First-principles data

Crystal  Symmetry  Theory  Density of states within about 0.2 eV of the Fermi energy [states/eV per atom]  Spin polarization near E_F [%]  Largest on-site spin moment [Bohr magnetons]
Co-Ag-Cu compound Co5Ag2Cu  P3m1, #156  DFT-PBEsol  0.831  -60.28  1.654